r2SCAN+U run on NiPtIrO6 in P-31c finished: modulus of rigidity = 71.1 GPa, Young's modulus (Y) = 185 GPa, Poisson's ratio σ = 0.30, mass density = 9.29 g/cm³, modulus of hydrostatic compression = 146 GPa, universal anisotropy = 0.86
r²SCAN run on C2FrLaO6 in C2/c finished: effective mass of holes at 13° to the ab-plane normal = 2.4 m₀, effective mass of holes at 13° to the a-axis = 12 m₀, hole mass along the b-axis = 16 m₀
r²SCAN run on Sr2NiAuIn4 in Amm2 finished: compression modulus = 50 GPa
r²SCAN run on Ca3LaPd2 in Pmc21 finished: lightness (L*) = 78, a* (CIELAB colour) = 5, b* value = 16, CIELAB chroma C* = 17
r²SCAN run on TiNi2Rh in P4/mmm finished: Drude plasma energy ħΩ_p = 3.73 eV, RMS Fermi velocity = 3.84 ×10⁵ m/s, ρ0 × λ = 15.3 ×10⁻¹⁶ Ω m², ωp,min = 3.57 eV, maximum plasma frequency = 4.05 eV, ρ0λ along the best axis = 12.9 ×10⁻¹⁶ Ω m²
r²SCAN run on Ba6OPd2 in P21/c finished: electron occupation of the 5p subshell per barium atom = 6.0, normalized first moment of the occupied Ba 5p projected density of states about EF = -14.34 eV, electron occupation of the 4d subshell per palladium atom = 9.7, normalized first moment of the occupied Pd 4d projected density of states about EF = -2.73 eV, electron occupation of the 2p subshell per oxygen atom = 5.3, normalized first moment of the occupied O 2p projected density of states about EF = -3.89 eV
r²SCAN run on Fe6Sn6Zr in P6/mmm finished: heat of formation = -0.04 eV atom⁻¹
r²SCAN run on FeGe2Y6 in P-62m finished: mean Bader atomic volume of yttrium = 19.5 Å3, mean Bader atomic volume of iron = 38.6 Å3, mean Bader atomic volume of germanium = 37.5 Å3